Simulation summary

crystal, case, method, remark, result
AlP (F-43m) with Se on 6.25% of the P sites (1.5×10²¹ cm⁻³), "periodic array of neutral dopants, at the undoped r2SCAN lattice, no spin-orbit coupling", r2SCAN meta-GGA, not checked against measurements, "energy shift of the top of the valence band on doping, with the cores of the host atoms lined up -0.112 eV; spectral weight retained by the valence band edge 98 %; VBM weight on Se 2.8 %; E_C(doped) − E_C(undoped) with the host cores aligned -0.069 eV; band-unfolding weight of the CBM state 99 %; Se character of the CBM 3.2 %"
*BHOC(CF3)(CHC(CF3)(O)) dissociation to *hfac + *BH on Ir(100), hfac: hexafluoroacetylacetonate, rev-vdW-DF2, this method missed its lab check, "forward barrier E_a,fwd, referenced to the adsorbed reactant 0.66 eV"